| Compound | Space group | System | Functional | Remark | Surface energy [J/m²] |
|---|---|---|---|---|---|
| BaCN2 | R-3m | (11-23) surface | r2SCAN+rVV10 | perhaps lowered by a distortion | 0.37 |
| (211) cubic Ca3 Ge13 Rh4 surface | Pm3̄n, cubic | - | r²SCAN | - | 1.00 |
| (101̄0) trigonal F6 Ti1 Tl2 surface | P3̄m1, trigonal | - | GGA-PBEsol | - | 0.12 |
| (0001) hexagonal S6 Ta3 Tc1 surface | P6₃22, hexagonal | - | r²SCAN | - | 1.14 |
| MgIn2S4 | Fd-3m | (310) surface | r2SCAN+rVV10 | - | 0.72 |
| (101̄) monoclinic Cd1 Cu2 Mg3 Rh2 Sb4 surface | Pm, monoclinic | - | r2SCAN+rVV10 | - | 0.89 |
| LaAsO4 | I41/a | (001) surface | r²SCAN | - | 0.78 |
| (110) tetragonal Be2 Ni4 Si1 Zn2 surface | I4mm, tetragonal | - | r²SCAN | - | 1.66 |
| (100) orthorhombic La2 O32 Sr29 surface | Cmmm, orthorhombic | - | r²SCAN | - | 0.63 |
| (210) monoclinic B4 Nb3 Os1 Ti1 W1 surface | Pm, monoclinic | - | r²SCAN | - | 3.04 |
| DyH2Cl | P-3m1 | (0001) surface | r2SCAN+rVV10 | - | 0.12 |
| (101̄) monoclinic P2 Zr1 surface | C2/m, monoclinic | - | r²SCAN | - | 0.77 |
| Nb6Ga5Ge2Si5 | Pmma | (001) surface | r²SCAN | - | 1.01 |
| (011) orthorhombic Mn3 Ni1 Sb3 surface | Pnma, orthorhombic | - | r²SCAN | - | 0.63 |
| (101̄0) hexagonal Al1 N2 Zr3 surface | P6₃/mmc, hexagonal | - | r²SCAN | - | 1.65 |
| (111) monoclinic Ba7 Nb28 O43 surface | P2/m, monoclinic | - | r²SCAN | - | 1.77 |